How well do first-principles methods describe Ni3Ti-type TiPt3?

Lattice constant a. Calculations give 5.551 Å with r2SCAN meta-GGA and 5.52 Å with DFT (PBEsol). Measurements give 5.52 Å (D0_24).

Lattice constant c. Calculations give 9.04 Å with r2SCAN meta-GGA and 8.99 Å with DFT (PBEsol). In the lab it is 9.019 Å (D0_24) and 9.029 Å (D0_24, Ni3Ti type).